Calculated properties

We ran a photovoltaic cell's simulation (drift-diffusion, with HSE06's gap and AMSET on r2SCAN's bands) on NaSi2N3 (space group Cmc21) and found that its η$_{PV}$ (520 nm laser illumination) is 0.00 %.
When La1 Si1 Te3 (space group P2$_1$/c) (light: 520, lifetime: 1, gap: G0W0, bands: semilocal) is calculated with a photovoltaic cell's simulation (drift-diffusion, with G0W0's gap and AMSET on r2SCAN's bands), the η$_{PV}$ (520 nm laser illumination) is 0.00 %.
We ran a photovoltaic cell's simulation (drift-diffusion from r2SCAN+rVV10 and HSE06, with an input set by hand) on Li2 S3 Sn1 (space group C2/c) (light: 520, lifetime: 1, gap: HSE06, bands: semilocal, shift: -0.03) (remark: with an input set by hand) and found that its η$_{PV}$ (520 nm laser illumination) is 2.93 %, its open-circuit voltage (V$_{OC}$) at a laser wavelength of 520 nm is 1.53 V, its zero-bias spectral responsivity (SR) at a laser wavelength of 520 nm is 34 mA/W and its FF under 520 nm laser irradiation is 56 %.
We ran a photovoltaic cell's simulation (drift-diffusion, with HSE06's gap and AMSET on r2SCAN's bands) on NbS3-I (space group P-1) and found that its η$_{PV}$ (520 nm laser illumination) is 17.2 %, its FF under 520 nm laser irradiation is 75 %, its zero-bias spectral responsivity (SR) at a laser wavelength of 520 nm is 402 mA/W and its open-circuit voltage (V$_{OC}$) at a laser wavelength of 520 nm is 0.57 V.